DFT results

- CsClF$_{6}$ (R$\bar{3}$m), (11$\bar{2}$0) slab, t$_{film}$ = 14.3 Å: r²SCAN mean distance to the nearest neighbour 1.964 Å, distance between the film's outermost nuclei 14.16 Å, shortest distance between two atoms 1.760 Å